DFT results

compound & symmetry & functional & result \\
\hline
DyCu2Al3 & P6/mmm & DFT (r2SCAN) & bulk modulus B 110 GPa \\
Hg$_2$SiSe$_4$ & I$\bar{4}$ & r2SCAN+rVV10 & cell volume per atom 25.8 A^3/atom \\
Ba$_2$C$_6$F$_3$ & P$\bar{3}$m1 & r2SCAN, from the optical spectrum & conduction-electron plasma energy 3.80 eV \\
CaZr$_2$O$_5$ & P2$_1$/c & an independent-particle absorption spectrum (r2SCAN, shifted to HSE06's gap) & calculated absorption onset relative to the band gap 0.41 eV; birefringence at a wavelength of 589 nm 0.034; refractive index at a wavelength of 589 nm 2.15 \\
Sn$_3$W$_2$O$_9$ & P2$_1$/c & the Bethe-Salpeter equation (on r2SCAN's bands) & Bethe-Salpeter binding energy E$_b$ of the first singlet exciton 0.688 eV; energy offset ΔE of the lowest optically bright exciton from the lowest singlet state 29 meV; energy spacing from the lowest singlet exciton (S$_1$) to the first nondark one 29 meV; total oscillator strength density of the lowest-lying bright exciton 0.60 per nm³; oscillator strength f of the lowest-energy bright exciton, maximized over light polarization 1.8 per nm³; E(S$_1$) − E(T$_1$) 186.9 meV \\
Pd$_4$Zn$_2$As(112) surface & P4/mmm & DFT (r2SCAN) & γ$_{surf}$ 1.02 J m-2 \\
La$_4$Bi$_2$O$_9$ & P1 & hybrid DFT (HSE06) & magnetic moment 0.00 Bohr magnetons per atom \\
Bi2Sn2Se5 & P-3m1 & HSE06+D3 & E$_{form}$ -0.44 eV atom⁻¹ \\